cobalt aluminide (Pm-3m, No. 221), isolated 0.8 nm thick (110) slab, 4 atomic layers thick, top surface covered by an ordered oxygen overlayer at 8.9 atoms nm⁻², T = 300 K, current ∥ [001] by DFT-PBEsol (remark: not checked against measurements) -> ballistic conductance per width G/W at -0.2 eV relative to the Fermi level 9.12 G₀/nm, ballistic conductance per width G/W at -0.1 eV relative to the Fermi level 9.69 G₀/nm, ballistic conductance per width G/W at +0.1 eV relative to the Fermi level 9.09 G₀/nm, ballistic conductance per width G/W at +0.2 eV relative to the Fermi level 8.91 G₀/nm
titanium disilicide (Fddd, No. 70), isolated 1.07 nm thick (001) slab, a < b < c setting, 5 atomic layers thick, ordered F adlayer on the top surface at 5.1 atoms/nm², T = 300 K, transport along [1-10] by RPBE on rescaled r2SCAN geometries (remark: not checked against measurements) -> ballistic conductance per unit width 4.55 G₀/nm, ballistic conductance per unit cross-sectional area 0.327 ×10¹⁵ S/m², ballistic conductance per unit area normalised by its bulk value 0.534, electrical conductivity normalized to the bulk value for the same constant relaxation time 0.348
tantalum metal (Im-3m, No. 229), isolated 0.23 nm thick (110) slab, 1 ML, T = 300 K, I ∥ [001] by DFT-r2SCAN (remark: not checked against measurements) -> ballistic conductance per width G/W at -0.2 eV relative to the Fermi level 8.35 G₀/nm, ballistic conductance per width G/W at -0.1 eV relative to the Fermi level 8.15 G₀/nm, ballistic conductance per width G/W at +0.1 eV relative to the Fermi level 8.02 G₀/nm, ballistic conductance per width G/W at +0.2 eV relative to the Fermi level 8.02 G₀/nm
molybdenum (Im-3m, No. 229), isolated 2.9 nm thick (110) slab, 13 atomic layers thick, top surface covered by an ordered hydrogen overlayer at 7.1 atoms nm⁻², T = 300 K, current ∥ [1-1-1] by RPBE on rescaled r2SCAN geometries (remark: not checked against measurements) -> ballistic conductance per unit width 43.3 G₀/nm, ballistic conductance per unit cross-sectional area 1.15 ×10¹⁵ S/m², ballistic conductance per unit area normalised by its bulk value 0.942, electrical conductivity normalized to the bulk value for the same constant relaxation time 0.756, ballistic conductance normalised by that of the bare film for the same transport direction 0.914
ruthenium aluminide (Pm-3m, No. 221), isolated 1.05 nm thick (110) slab, 5 atomic layers thick, top surface covered by an ordered fluorine overlayer at 7.9 atoms nm⁻², T = 300 K, current ∥ [1-10] by DFT-r2SCAN (remark: not checked against measurements; magnetic here, unlike the bulk, perhaps spuriously; functionals differ widely on its moments) -> ballistic conductance per unit width 10.0 G₀/nm, ballistic conductance per unit cross-sectional area 0.736 ×10¹⁵ S/m², ballistic conductance per unit area normalised by its bulk value 0.541, electrical conductivity normalized to the bulk value for the same constant relaxation time 0.357, majority-spin fraction of the ballistic conductance 41 %, ballistic conductance normalised by that of the bare film for the same transport direction 0.804
cobalt disilicide (Fm-3m, No. 225), isolated 1.84 nm thick (111) slab, 18 atomic layers, Si termination top and bottom, bulk-truncated d12(Si–Co) = 0.77 Å, ordered O adatoms (8.2 nm⁻²) on the top face only, 300 K, I ∥ [1-21] by PBEsol on rescaled r2SCAN geometries (remark: not checked against measurements) -> ballistic conductance per width G/W at -0.2 eV relative to the Fermi level 18.6 G₀/nm, ballistic conductance per width G/W at -0.1 eV relative to the Fermi level 17.8 G₀/nm, ballistic conductance per width G/W at +0.1 eV relative to the Fermi level 16.9 G₀/nm, ballistic conductance per width G/W at +0.2 eV relative to the Fermi level 15.7 G₀/nm
ruthenium monosilicide (Pm-3m, No. 221), isolated 0.44 nm thick (100) slab, 3 atomic layers, Si-terminated on both sides, T = 300 K, transport along [011] by DFT-r2SCAN (remark: not checked against measurements) -> ballistic conductance per unit width 4.95 G₀/nm, ballistic conductance per unit cross-sectional area 0.877 ×10¹⁵ S/m², ballistic conductance per unit area normalised by its bulk value 2.04, electrical conductivity normalized to the bulk value for the same constant relaxation time 1.27
Cu (Fm-3m), free-standing 1.07 nm thick (100) film, 6 atomic layers, with 7.8 H atoms/nm² adsorbed in an ordered layer on the top face, 300 K, current along [001] by DFT-r2SCAN (remark: not checked against measurements) -> ballistic conductance per width G/W at -0.2 eV relative to the Fermi level 8.49 G₀/nm, ballistic conductance per width G/W at -0.1 eV relative to the Fermi level 9.11 G₀/nm, ballistic conductance per width G/W at +0.1 eV relative to the Fermi level 10.6 G₀/nm, ballistic conductance per width G/W at +0.2 eV relative to the Fermi level 10.5 G₀/nm
rhodium metal (Fm-3m, No. 225), isolated 0.66 nm thick (111) slab, 3 atomic layers thick, top surface covered by an ordered chlorine overlayer at 8 atoms nm⁻², T = 300 K, current ∥ [1-21] by RPBE on rescaled r2SCAN geometries (remark: not checked against measurements; the adsorbed atoms are so close that they probably repel and overlap) -> ballistic conductance per width G/W at -0.2 eV relative to the Fermi level 14.3 G₀/nm, ballistic conductance per width G/W at -0.1 eV relative to the Fermi level 14.5 G₀/nm, ballistic conductance per width G/W at +0.1 eV relative to the Fermi level 13.1 G₀/nm, ballistic conductance per width G/W at +0.2 eV relative to the Fermi level 13.3 G₀/nm
nickel monoaluminide (Pm-3m, No. 221), isolated 1.21 nm thick (110) slab, 6 atomic layers thick, top surface covered by an ordered chlorine overlayer at 8.6 atoms nm⁻², T = 300 K, current ∥ [001] by PBEsol on rescaled r2SCAN geometries (remark: not checked against measurements; the adsorbed atoms are so close that they probably repel and overlap) -> ballistic conductance per width G/W at -0.2 eV relative to the Fermi level 13.4 G₀/nm, ballistic conductance per width G/W at -0.1 eV relative to the Fermi level 14.0 G₀/nm, ballistic conductance per width G/W at +0.1 eV relative to the Fermi level 13.8 G₀/nm, ballistic conductance per width G/W at +0.2 eV relative to the Fermi level 13.2 G₀/nm
tantalum mononitride (P-6m2, No. 187), isolated 1.17 nm thick (11-20) slab, 8-monolayer film, J ∥ [0001], 300 K by PBEsol on rescaled r2SCAN geometries (remark: not checked against measurements; functionals differ widely on its moments) -> ballistic conductance per width G/W at -0.2 eV relative to the Fermi level 7.02 G₀/nm, ballistic conductance per width G/W at -0.1 eV relative to the Fermi level 7.06 G₀/nm, ballistic conductance per width G/W at +0.1 eV relative to the Fermi level 7.54 G₀/nm, ballistic conductance per width G/W at +0.2 eV relative to the Fermi level 7.39 G₀/nm
osmium (P6_3/mmc, No. 194), isolated 0.43 nm thick (0001) slab, 2-monolayer film, J ∥ [1-100], 300 K by PBEsol on rescaled r2SCAN geometries (remark: not checked against measurements) -> ballistic conductance per width G/W at -0.2 eV relative to the Fermi level 7.77 G₀/nm, ballistic conductance per width G/W at -0.1 eV relative to the Fermi level 7.91 G₀/nm, ballistic conductance per width G/W at +0.1 eV relative to the Fermi level 9.80 G₀/nm, ballistic conductance per width G/W at +0.2 eV relative to the Fermi level 10.4 G₀/nm
molybdenum phosphide (P-6m2, No. 187), isolated 0.48 nm thick (0001) slab, 3 atomic layers, P-terminated on both sides, T = 300 K, transport along [1-100] by RPBE on rescaled r2SCAN geometries (remark: not checked against measurements; a lower magnetic state may have been missed) -> ballistic conductance per unit width 7.67 G₀/nm, ballistic conductance per unit cross-sectional area 1.24 ×10¹⁵ S/m², ballistic conductance per unit area normalised by its bulk value 2.07, electrical conductivity normalized to the bulk value for the same constant relaxation time 1.23
W (Im-3m), free-standing 0.67 nm thick (110) film, 3 atomic layers, with 7 F atoms/nm² adsorbed in an ordered layer on the top face, 300 K, current along [001] by DFT-r2SCAN (remark: not checked against measurements) -> ballistic conductance per width G/W at -0.2 eV relative to the Fermi level 10.8 G₀/nm, ballistic conductance per width G/W at -0.1 eV relative to the Fermi level 9.00 G₀/nm, ballistic conductance per width G/W at +0.1 eV relative to the Fermi level 8.26 G₀/nm, ballistic conductance per width G/W at +0.2 eV relative to the Fermi level 8.72 G₀/nm
nickel monosilicide (Pnma, No. 62), isolated 0.84 nm thick (001) slab, 12 atomic layers, Si termination top and bottom, bulk-truncated d12(Si–Ni) = 0.59 Å, ordered F adatoms (5.9 nm⁻²) on the top face only, 300 K, I ∥ [010] by PBEsol on rescaled r2SCAN geometries (remark: not checked against measurements) -> ballistic conductance per unit width 6.37 G₀/nm, ballistic conductance per unit cross-sectional area 0.592 ×10¹⁵ S/m², ballistic conductance per unit area normalised by its bulk value 1.02, electrical conductivity normalized to the bulk value for the same constant relaxation time 0.851
elemental silver (Fm-3m, No. 225), isolated 2.37 nm thick (111) slab, 10-monolayer film, J ∥ [10-1], 300 K by PBEsol + non-self-consistent spin-orbit coupling on rescaled r2SCAN geometries (remark: not checked against measurements) -> ballistic conductance per width G/W at -0.2 eV relative to the Fermi level 27.1 G₀/nm, ballistic conductance per width G/W at -0.1 eV relative to the Fermi level 27.4 G₀/nm, ballistic conductance per width G/W at +0.1 eV relative to the Fermi level 28.0 G₀/nm, ballistic conductance per width G/W at +0.2 eV relative to the Fermi level 28.4 G₀/nm